DFT results

We ran r²SCAN+rVV10 on Sn2WTh (Pnma) and found that its energy of formation is -0.01 eV per atom.